Computed values

[r²SCAN] InGaZnO₄ (amorphous, quench rate = 270 K/ps), In atom (neighbours O at 2.05, 2.11, 2.12, 2.12 and 2.32 Å; nearest metal Zn at 3.23 Å; 2.29 Å from the defect) at an O vacancy (charge +1; the missing O was bonded to 3 In and 1 Ga; nearest metals In at 2.1 Å, In at 2.3 Å, Ga at 2.7 Å, In at 2.8 Å and In at 3.6 Å) (remark: not checked against measurements; a learned potential made the glass; it may ionize in a larger cell; this method's Ga and In couplings were 30 to 70% too small in two measured radicals; the isotropic part lacks core polarization; this form is never the stable one in HSE06): isotropic ¹¹⁵In hyperfine coupling = 120 MHz, principal ¹¹⁵In hyperfine value (smallest in size) = 114 MHz, principal ¹¹⁵In hyperfine value (middle in size) = 115 MHz, principal ¹¹⁵In hyperfine value (largest in size) = 132 MHz
[HSE06 on r2SCAN geometries] amorphous In-Ga-Zn oxide (In:Ga:Zn = 2:1:2), In atom (neighbours O at 2.01, 2.06, 2.08 and 2.09 Å; nearest metal Ga at 3.20 Å; 2.88 Å from the defect) at interstitial H (charge 0; as H on metal; nearest metals Zn at 1.7 Å, Ga at 2.0 Å, In at 2.9 Å, In at 3.0 Å and Ga at 3.2 Å) (remark: a learned potential made the glass; the structure isn't a minimum in HSE06; this method's Ga and In couplings were 30 to 70% too small in two measured radicals; the isotropic part lacks core polarization; this form is never the stable one in HSE06): isotropic ¹¹⁵In hyperfine coupling = -28.5 MHz, principal ¹¹⁵In hyperfine value (smallest in size) = -28.3 MHz, principal ¹¹⁵In hyperfine value (middle in size) = -28.3 MHz, principal ¹¹⁵In hyperfine value (largest in size) = -28.9 MHz
[r²SCAN] amorphous In-Zn oxide (In:Zn = 1:2), In atom (neighbours O at 2.05, 2.13, 2.15, 2.15 and 2.20 Å; nearest metal Zn at 2.93 Å; 3.23 Å from the defect) at an O vacancy holding two H (charge +1; as two H on metals; the missing O was bonded to 1 In and 3 Zn; nearest metals Zn at 1.7 Å, In at 1.9 Å, Zn at 2.2 Å, Zn at 2.7 Å and In at 3.2 Å) (remark: a learned potential made the glass; this method's Ga and In couplings were 30 to 70% too small in two measured radicals; the isotropic part lacks core polarization; this form is never the stable one in HSE06): isotropic ¹¹⁵In hyperfine coupling = -24.5 MHz, principal ¹¹⁵In hyperfine value (smallest in size) = -22.9 MHz, principal ¹¹⁵In hyperfine value (middle in size) = -24.8 MHz, principal ¹¹⁵In hyperfine value (largest in size) = -25.7 MHz
[HSE06 on r2SCAN geometries] a-InGaO (In:Ga = 3:1), In atom (neighbours O at 2.12, 2.16, 2.19, 2.24, 2.25 and 2.27 Å; nearest metal Ga at 3.29 Å; 4.89 Å from the defect) at an O vacancy (charge +1; the missing O was bonded to 2 In and 2 Ga; nearest metals Ga at 1.8 Å, Ga at 2.2 Å, In at 2.5 Å, In at 2.6 Å and In at 3.6 Å) (remark: not checked against measurements; a learned potential made the glass; it may ionize in a larger cell; this method's Ga and In couplings were 30 to 70% too small in two measured radicals; the isotropic part lacks core polarization; this form is never the stable one in HSE06): isotropic ¹¹⁵In hyperfine coupling = 116 MHz, principal ¹¹⁵In hyperfine value (smallest in size) = 114 MHz, principal ¹¹⁵In hyperfine value (middle in size) = 114 MHz, principal ¹¹⁵In hyperfine value (largest in size) = 121 MHz
[r²SCAN] a-InGaZnO (In:Ga:Zn = 5:1:6), In atom (neighbours O at 2.14, 2.15, 2.16, 2.18, 2.20 and 2.33 Å; nearest metal Zn at 3.13 Å; 5.2 Å from the defect) at an O vacancy (charge +1; the missing O was bonded to 2 In and 2 Zn; nearest metals In at 2.0 Å, Zn at 2.0 Å, In at 2.5 Å, Zn at 2.7 Å and Zn at 3.1 Å) (remark: not checked against measurements; a learned potential made the glass; it may ionize in a larger cell; this method's Ga and In couplings were 30 to 70% too small in two measured radicals; the isotropic part lacks core polarization; this form is never the stable one in HSE06): isotropic ¹¹⁵In hyperfine coupling = 278 MHz, principal ¹¹⁵In hyperfine value (smallest in size) = 273 MHz, principal ¹¹⁵In hyperfine value (middle in size) = 273 MHz, principal ¹¹⁵In hyperfine value (largest in size) = 289 MHz
[HSE06 on r2SCAN geometries] a-InGaZnO (In:Ga:Zn = 2:1:1), In atom (neighbours O at 2.11, 2.15, 2.16, 2.24, 2.34 and 2.53 Å; nearest metal Ga at 3.14 Å; 2.52 Å from the defect) at interstitial H (charge 0; as H on metal; nearest metals Zn at 1.7 Å, In at 2.5 Å, Ga at 2.6 Å, In at 2.7 Å and In at 2.7 Å) (remark: a learned potential made the glass; this method's Ga and In couplings were 30 to 70% too small in two measured radicals; the isotropic part lacks core polarization; this form is never the stable one in HSE06): isotropic ¹¹⁵In hyperfine coupling = -106 MHz, principal ¹¹⁵In hyperfine value (smallest in size) = -102 MHz, principal ¹¹⁵In hyperfine value (middle in size) = -108 MHz, principal ¹¹⁵In hyperfine value (largest in size) = -108 MHz
[HSE06 on r2SCAN geometries] a-InGaZnO (In:Ga:Zn = 3:1:1), In atom (neighbours O at 2.06, 2.09, 2.11, 2.13 and 2.16 Å; nearest metal In at 3.20 Å; 2.17 Å from the defect) at an O vacancy (charge +1; the missing O was bonded to 2 In, 1 Ga and 1 Zn; nearest metals Ga at 1.6 Å, In at 2.2 Å, In at 2.3 Å, Zn at 2.6 Å and Ga at 3.2 Å) (remark: not checked against measurements; a learned potential made the glass; the structure isn't a minimum in HSE06; it may ionize in a larger cell; this method's Ga and In couplings were 30 to 70% too small in two measured radicals; the isotropic part lacks core polarization; this form is never the stable one in HSE06): isotropic ¹¹⁵In hyperfine coupling = 107 MHz, principal ¹¹⁵In hyperfine value (smallest in size) = 101 MHz, principal ¹¹⁵In hyperfine value (middle in size) = 103 MHz, principal ¹¹⁵In hyperfine value (largest in size) = 117 MHz
[LAK on r2SCAN geometries] a-InZnO (In:Zn = 5:1), In atom (neighbours O at 2.10, 2.12, 2.19, 2.19 and 2.29 Å; nearest metal Zn at 3.01 Å; 3.67 Å from the defect) at an O vacancy (charge +1; the missing O was bonded to 4 In; nearest metals In at 1.9 Å, In at 2.1 Å, In at 2.4 Å, In at 2.9 Å and In at 3.7 Å) (remark: not checked against measurements; a learned potential made the glass; it may ionize in a larger cell; the isotropic part lacks core polarization; this form is never the stable one in HSE06): isotropic ¹¹⁵In hyperfine coupling = 44.4 MHz, principal ¹¹⁵In hyperfine value (smallest in size) = 43.6 MHz, principal ¹¹⁵In hyperfine value (middle in size) = 44.0 MHz, principal ¹¹⁵In hyperfine value (largest in size) = 45.7 MHz
[HSE06 on r2SCAN geometries] a-InGaZnO (In:Ga:Zn = 3:1:2), In atom (neighbours O at 2.10, 2.16, 2.18, 2.19 and 2.20 Å; nearest metal Ga at 2.97 Å; 2.5 Å from the defect) at an O vacancy (charge +1; the missing O was bonded to 1 In, 1 Ga and 2 Zn; nearest metals Zn at 2.1 Å, Zn at 2.1 Å, In at 2.5 Å, Ga at 2.9 Å and Ga at 3.2 Å) (remark: not checked against measurements; a learned potential made the glass; it may ionize in a larger cell; this method's Ga and In couplings were 30 to 70% too small in two measured radicals; the isotropic part lacks core polarization; this form is never the stable one in HSE06): isotropic ¹¹⁵In hyperfine coupling = 246 MHz, principal ¹¹⁵In hyperfine value (smallest in size) = 239 MHz, principal ¹¹⁵In hyperfine value (middle in size) = 240 MHz, principal ¹¹⁵In hyperfine value (largest in size) = 260 MHz
[r²SCAN] amorphous In2O3, In atom (neighbours O at 2.17, 2.18, 2.20, 2.24 and 2.26 Å; nearest metal In at 3.17 Å; 1.98 Å from the defect) at an O vacancy (charge +1; the missing O was bonded to 3 In; nearest metals In at 1.9 Å, In at 2.0 Å, In at 2.9 Å, In at 3.6 Å and In at 3.7 Å) (remark: not checked against measurements; a learned potential made the glass; it may ionize in a larger cell; this method's Ga and In couplings were 30 to 70% too small in two measured radicals; the isotropic part lacks core polarization; this form is never the stable one in HSE06): isotropic ¹¹⁵In hyperfine coupling = 1369 MHz, principal ¹¹⁵In hyperfine value (smallest in size) = 1330 MHz, principal ¹¹⁵In hyperfine value (middle in size) = 1334 MHz, principal ¹¹⁵In hyperfine value (largest in size) = 1441 MHz
[r²SCAN] a-InGaZnO (In:Ga:Zn = 1:2:1), In atom (neighbours O at 2.04, 2.11, 2.15, 2.15 and 2.17 Å; nearest metal Zn at 3.12 Å; 2.61 Å from the defect) at an O vacancy (charge +1; the missing O was bonded to 3 In and 1 Ga; nearest metals In at 2.4 Å, In at 2.4 Å, In at 2.6 Å, Ga at 2.9 Å and Zn at 3.1 Å) (remark: not checked against measurements; a learned potential made the glass; it may ionize in a larger cell; this method's Ga and In couplings were 30 to 70% too small in two measured radicals; the isotropic part lacks core polarization; this form is never the stable one in HSE06): isotropic ¹¹⁵In hyperfine coupling = 117 MHz, principal ¹¹⁵In hyperfine value (smallest in size) = 115 MHz, principal ¹¹⁵In hyperfine value (middle in size) = 117 MHz, principal ¹¹⁵In hyperfine value (largest in size) = 118 MHz
[LAK on r2SCAN geometries] a-InGaZnO (In:Ga:Zn = 1:1:2), In atom (neighbours O at 2.09, 2.11, 2.17, 2.20 and 2.23 Å; nearest metal In at 3.06 Å; 4.45 Å from the defect) at an O vacancy (charge +1; the missing O was bonded to 2 In and 2 Zn; nearest metals Zn at 2.0 Å, In at 2.1 Å, In at 2.3 Å, Zn at 2.5 Å and In at 3.2 Å) (remark: not checked against measurements; a learned potential made the glass; the isotropic part lacks core polarization; this form is never the stable one in HSE06): isotropic ¹¹⁵In hyperfine coupling = 119 MHz, principal ¹¹⁵In hyperfine value (smallest in size) = 117 MHz, principal ¹¹⁵In hyperfine value (middle in size) = 117 MHz, principal ¹¹⁵In hyperfine value (largest in size) = 124 MHz
[LAK on r2SCAN geometries] a-InGaZnO (In:Ga:Zn = 4:1:1), In atom (neighbours O at 2.04, 2.07, 2.10, 2.12 and 2.23 Å; nearest metal In at 3.19 Å; 2.45 Å from the defect) at an O vacancy (charge +1; the missing O was bonded to 3 In and 1 Zn; nearest metals In at 2.0 Å, In at 2.3 Å, Zn at 2.4 Å, In at 2.4 Å and Zn at 3.2 Å) (remark: not checked against measurements; a learned potential made the glass; it may ionize in a larger cell; the isotropic part lacks core polarization; this form is never the stable one in HSE06): isotropic ¹¹⁵In hyperfine coupling = 76.0 MHz, principal ¹¹⁵In hyperfine value (smallest in size) = 74.0 MHz, principal ¹¹⁵In hyperfine value (middle in size) = 75.0 MHz, principal ¹¹⁵In hyperfine value (largest in size) = 80.0 MHz
[r²SCAN] a-InGaO (In:Ga = 1:1), In atom (neighbours O at 2.05, 2.05, 2.12, 2.19 and 2.20 Å; nearest metal Ga at 3.13 Å; 2.35 Å from the defect) at an O vacancy (charge +1; the missing O was bonded to 1 In and 2 Ga; nearest metals Ga at 1.8 Å, Ga at 1.9 Å, In at 2.3 Å, In at 3.5 Å and Ga at 3.6 Å) (remark: not checked against measurements; a learned potential made the glass; this method's Ga and In couplings were 30 to 70% too small in two measured radicals; the isotropic part lacks core polarization; this form is never the stable one in HSE06): isotropic ¹¹⁵In hyperfine coupling = -27.0 MHz, principal ¹¹⁵In hyperfine value (smallest in size) = -21.2 MHz, principal ¹¹⁵In hyperfine value (middle in size) = -29.6 MHz, principal ¹¹⁵In hyperfine value (largest in size) = -30.3 MHz
[r²SCAN] a-InZnO (In:Zn = 1:5), In atom (neighbours O at 2.13, 2.13, 2.14 and 2.24 Å; nearest metal Zn at 2.81 Å; 2.28 Å from the defect) with the most spin in its sphere at an O vacancy holding one H (charge 0; as H on metal; the missing O was bonded to 2 In and 1 Zn; nearest metals In at 2.3 Å, Zn at 2.5 Å, Zn at 2.6 Å, In at 2.7 Å and In at 2.8 Å) (remark: not checked against measurements; a learned potential made the glass; the structure isn't a minimum in HSE06; this method's Ga and In couplings were 30 to 70% too small in two measured radicals; the isotropic part lacks core polarization; this form is never the stable one in HSE06): isotropic ¹¹⁵In hyperfine coupling = 2365 MHz, principal ¹¹⁵In hyperfine value (smallest in size) = 2271 MHz, principal ¹¹⁵In hyperfine value (middle in size) = 2273 MHz, principal ¹¹⁵In hyperfine value (largest in size) = 2550 MHz
[LAK on r2SCAN geometries] amorphous In-Ga-Zn oxide (In:Ga:Zn = 1:3:2), In atom (neighbours O at 2.08, 2.11, 2.11, 2.14, 2.26 and 2.27 Å; nearest metal Ga at 3.08 Å; 5.13 Å from the defect) at an O vacancy holding one H (charge 0; as H on metal; the missing O was bonded to 1 In, 1 Ga and 1 Zn; nearest metals Zn at 1.8 Å, Ga at 1.8 Å, In at 2.5 Å, Ga at 3.1 Å and Zn at 3.2 Å) (remark: not checked against measurements; a learned potential made the glass; the isotropic part lacks core polarization; this form is never the stable one in HSE06): isotropic ¹¹⁵In hyperfine coupling = 66.6 MHz, principal ¹¹⁵In hyperfine value (smallest in size) = 63.2 MHz, principal ¹¹⁵In hyperfine value (middle in size) = 63.6 MHz, principal ¹¹⁵In hyperfine value (largest in size) = 73.1 MHz
[HSE06 on r2SCAN geometries] a-InZnO (In:Zn = 1:3), In atom (neighbours O at 2.12, 2.16, 2.21, 2.23, 2.28 and 2.28 Å; nearest metal Zn at 3.05 Å; 3.59 Å from the defect) at an O vacancy (charge +1; the missing O was bonded to 2 In and 1 Zn; nearest metals Zn at 1.8 Å, In at 2.2 Å, In at 2.3 Å, Zn at 3.2 Å and Zn at 3.3 Å) (remark: not checked against measurements; a learned potential made the glass; it may ionize in a larger cell; this method's Ga and In couplings were 30 to 70% too small in two measured radicals; the isotropic part lacks core polarization; this form is never the stable one in HSE06): isotropic ¹¹⁵In hyperfine coupling = 55.4 MHz, principal ¹¹⁵In hyperfine value (smallest in size) = 54.6 MHz, principal ¹¹⁵In hyperfine value (middle in size) = 54.8 MHz, principal ¹¹⁵In hyperfine value (largest in size) = 56.7 MHz
[HSE06 on r2SCAN geometries] a-InGaZnO (In:Ga:Zn = 2:1:3), In atom (neighbours O at 2.09, 2.20, 2.21, 2.21, 2.25 and 2.27 Å; nearest metal Zn at 3.03 Å; 3.64 Å from the defect) at an O vacancy (charge +1; the missing O was bonded to 2 In and 2 Zn; nearest metals Zn at 2.0 Å, In at 2.0 Å, In at 2.4 Å, Zn at 2.8 Å and In at 3.4 Å) (remark: not checked against measurements; a learned potential made the glass; it may ionize in a larger cell; this method's Ga and In couplings were 30 to 70% too small in two measured radicals; the isotropic part lacks core polarization; this form is never the stable one in HSE06): isotropic ¹¹⁵In hyperfine coupling = 119 MHz, principal ¹¹⁵In hyperfine value (smallest in size) = 118 MHz, principal ¹¹⁵In hyperfine value (middle in size) = 119 MHz, principal ¹¹⁵In hyperfine value (largest in size) = 120 MHz
[r²SCAN] amorphous In-Ga-Zn oxide (In:Ga:Zn = 3:2:1), In atom (neighbours O at 2.03, 2.07, 2.11 and 2.17 Å; nearest metal Ga at 3.24 Å; 4.17 Å from the defect) at an O vacancy (charge +1; the missing O was bonded to 1 In, 2 Ga and 1 Zn; nearest metals In at 2.0 Å, Ga at 2.0 Å, Zn at 2.5 Å, Ga at 2.5 Å and Ga at 3.5 Å) (remark: not checked against measurements; a learned potential made the glass; this method's Ga and In couplings were 30 to 70% too small in two measured radicals; the isotropic part lacks core polarization; this form is never the stable one in HSE06): isotropic ¹¹⁵In hyperfine coupling = -36.4 MHz, principal ¹¹⁵In hyperfine value (smallest in size) = -34.8 MHz, principal ¹¹⁵In hyperfine value (middle in size) = -36.5 MHz, principal ¹¹⁵In hyperfine value (largest in size) = -37.8 MHz
[HSE06 on r2SCAN geometries] a-InZnO (In:Zn = 2:1), In atom (neighbours O at 2.13, 2.17, 2.17, 2.21, 2.21 and 2.24 Å; nearest metal Zn at 3.13 Å; 4.57 Å from the defect) at interstitial H (charge 0; as H on metal; nearest metals Zn at 1.7 Å, In at 2.3 Å, Zn at 2.4 Å, Zn at 2.6 Å and In at 3.2 Å) (remark: a learned potential made the glass; the structure isn't a minimum in HSE06; this method's Ga and In couplings were 30 to 70% too small in two measured radicals; the isotropic part lacks core polarization; this form is never the stable one in HSE06): isotropic ¹¹⁵In hyperfine coupling = -36.9 MHz, principal ¹¹⁵In hyperfine value (smallest in size) = -29.0 MHz, principal ¹¹⁵In hyperfine value (middle in size) = -40.5 MHz, principal ¹¹⁵In hyperfine value (largest in size) = -41.1 MHz
[r²SCAN] amorphous In-Ga oxide (In:Ga = 2:1), In atom (neighbours O at 2.04, 2.07, 2.16, 2.19 and 2.28 Å; nearest metal In at 3.07 Å; 2.52 Å from the defect) at an O vacancy (charge +1; the missing O was bonded to 2 In and 2 Ga; nearest metals Ga at 1.8 Å, In at 2.5 Å, Ga at 2.6 Å, In at 2.8 Å and Ga at 3.4 Å) (remark: not checked against measurements; a learned potential made the glass; it may ionize in a larger cell; this method's Ga and In couplings were 30 to 70% too small in two measured radicals; the isotropic part lacks core polarization; this form is never the stable one in HSE06): isotropic ¹¹⁵In hyperfine coupling = 215 MHz, principal ¹¹⁵In hyperfine value (smallest in size) = 201 MHz, principal ¹¹⁵In hyperfine value (middle in size) = 204 MHz, principal ¹¹⁵In hyperfine value (largest in size) = 239 MHz
[HSE06 on r2SCAN geometries] a-InZnO (In:Zn = 1:1), In atom (neighbours O at 2.04, 2.13, 2.16, 2.25 and 2.33 Å; nearest metal Zn at 3.01 Å; 5.35 Å from the defect) at an O vacancy (charge +1; the missing O was bonded to 2 In and 1 Zn; nearest metals In at 2.0 Å, Zn at 2.1 Å, In at 2.3 Å, In at 3.1 Å and Zn at 3.8 Å) (remark: not checked against measurements; a learned potential made the glass; it may ionize in a larger cell; this method's Ga and In couplings were 30 to 70% too small in two measured radicals; the isotropic part lacks core polarization; this form is never the stable one in HSE06): isotropic ¹¹⁵In hyperfine coupling = 63.9 MHz, principal ¹¹⁵In hyperfine value (smallest in size) = 62.5 MHz, principal ¹¹⁵In hyperfine value (middle in size) = 63.0 MHz, principal ¹¹⁵In hyperfine value (largest in size) = 66.2 MHz